Calculated properties

Formula  Theory  Remark  Result
the gas-phase reaction [InCl2(NH2)]2 → 2 InCl2(NH2)  ωB97M(2)//PBE0-D3(BJ)  not checked against measurements  dissociation enthalpy at 298 K 245.2 kJ/mol
gas-phase reaction [In(NMe2)3]2 → 2 In(NMe2)3  ωB97M(2)//PBE0-D3(BJ)  not checked against measurements  dissociation enthalpy at 298 K 204.3 kJ/mol
the gas-phase reaction [CrO2Cl2]2 → 2 CrO2Cl2  ωB97M-V//PBE0-D3(BJ)  not checked against measurements; the dimer is a loose pair  dissociation enthalpy at 298 K 5.6 kJ/mol; Gibbs energy of reaction at 298 K and 1 bar -38 kJ/mol; Gibbs energy of reaction at 500 K and 1 bar -73 kJ/mol; Gibbs energy of reaction at 700 K and 1 bar -108 kJ/mol
gas-phase reaction [ZnHF]2 → 2 ZnHF  CCSD(T)//PBE0-D3(BJ)  not checked against measurements  dissociation enthalpy at 298 K 137.4 kJ/mol
the gas-phase reaction [MoO2Cl2]2 → 2 MoO2Cl2  PBE0-D3(BJ)  not checked against measurements; the dimer is a loose pair  dissociation enthalpy at 298 K 23.9 kJ/mol; reaction entropy at 298 K and 1 bar 167 J/(mol K)
gas-phase reaction [GaMe]2 → 2 GaMe  ωB97M-V//PBE0-D3(BJ)  -  dissociation enthalpy at 298 K 21.5 kJ/mol; Gibbs energy of reaction at 298 K and 1 bar -15 kJ/mol; Gibbs energy of reaction at 500 K and 1 bar -42 kJ/mol; Gibbs energy of reaction at 700 K and 1 bar -68 kJ/mol
gas-phase reaction [Ta(NH2)5]2 → 2 Ta(NH2)5  r2SCAN-D4//PBE0-D3(BJ)  not checked against measurements  dissociation enthalpy at 298 K 122.4 kJ/mol
gas-phase reaction [SnBr2]2 → 2 SnBr2  ωB97M(2)//PBE0-D3(BJ)  -  dissociation enthalpy at 298 K 105.6 kJ/mol
gas-phase reaction [AlCl2(NEtMe)]2 → 2 AlCl2(NEtMe)  PBE0-D3(BJ)  not checked against measurements  dissociation enthalpy at 298 K 281.2 kJ/mol; reaction entropy at 298 K and 1 bar 240 J/(mol K)
gas-phase reaction [SnEt2]2 → 2 SnEt2  ωB97M-V//PBE0-D3(BJ)  -  dissociation enthalpy at 298 K 124.7 kJ/mol; Gibbs energy of reaction at 298 K and 1 bar 72 kJ/mol; Gibbs energy of reaction at 500 K and 1 bar 34 kJ/mol; Gibbs energy of reaction at 700 K and 1 bar -4 kJ/mol
gas-phase reaction [Sn(NEt2)2]2 → 2 Sn(NEt2)2  PBE0-D3(BJ)  not checked against measurements  dissociation enthalpy at 298 K 122.9 kJ/mol; reaction entropy at 298 K and 1 bar 231 J/(mol K)
the gas-phase reaction [Sn(OMe)2]2 → 2 Sn(OMe)2  r2SCAN-D4//PBE0-D3(BJ)  not checked against measurements  dissociation enthalpy at 298 K 163.2 kJ/mol